First-principles data

formula & system & method & remark & result \\
\hline
amorphous Si$_3$N$_4$ with one added Ru atom & total charge 0, sample mean over the set of cells & r2SCAN & a learned potential made the glass & Bader charge of Ru at the highest-energy point of the migration path -0.23 e; transition-state total magnetic moment for migration 1.5 μ_B; first-neighbor distance of Ru at the saddle point for migration 2.00 angstrom; transition-state strain energy of the glass matrix for migration 3.53 eV \\
c-elemental silicon & Tc interstitial, total spin moment of 0 μB in the +1 charge state and 1 μB in the 0 charge state & HISS & - & ΔQ (+1/0) 0.41 amu^½ Å; maximum atomic displacement between charge states +1 and 0 0.01 angstrom \\
polar o-Hf$_{0.5}$Zr$_{0.5}$O$_2$ with 6.25% of the cations replaced by Ce & film orientation (111), biaxial strain 0%, one Hf$_{15}$Zr$_{15}$Ce$_2$O$_{64}$ SQS, switching path: uniform, polar ↔ spacer layer swap & r2SCAN & not checked against measurements & activation barrier for ferroelectric switching 50.6 meV per formula unit; energy of the switched state relative to the initial state, with the dopant sites unchanged -0.3 meV per formula unit; c-axis spontaneous polarization, half the polarization change on switching 49.2 μC/cm² \\
surface reaction CH$_2$CHCH_ads → C$_2$H$_2$_ads + CH$_2$_ads on NiSi$_2$(111), Si termination & - & r2SCAN+rVV10//rev-vdW-DF2 & the same calculation in rev-vdW-DF2 missed its lab check & forward activation barrier from the adsorbed reactant 2.15 eV \\
loss of one O atom from adsorbed CCCHO to the Rh(211) surface, leaving CHCC* and O* & - & optB88-vdW//rev-vdW-DF2 & the same calculation in rev-vdW-DF2 missed its lab check & forward activation barrier from the adsorbed reactant 1.05 eV \\
isomerization of cyclic C(CC)CCHCHCH(ads) to CCHCHCHCCC(ads) over Al/Co-terminated CoAl (110) & - & RPBE//rev-vdW-DF2 & - & forward activation barrier from the adsorbed reactant 0.81 eV \\
Ru adatom on free-standing single-layer 1H-MoS$_2$ with a 21.8° tilt boundary of 5- and 7-fold rings containing S-S bonds & - & r2SCAN+rVV10 & not checked against measurements; a trap on the path costs more to leave; assumes that the spin changes freely; leaving the opening costs more & through-sheet diffusion barrier from where the atom lands 0.30 eV \\
Ir(111)-(2×2) with 0.25 ML of O in fcc sites & Zr atom (bonded to 3 N and 5 C, and to O of the surface) of intact adsorbed ZrCp(NMe2)3, adsorbed at an areal density of 0.98/nm² & PBEsol ΔSCF on r2SCAN+rVV10 geometries & not checked against measurements; less sure for a transition metal in a compound & core-level Zr 3d5/2 binding-energy shift (relative to Zr bonded to 3 N and 5 C in gaseous ZrCp(NMe2)3, after adding the adsorbate-free surface's work function) 0.69 eV \\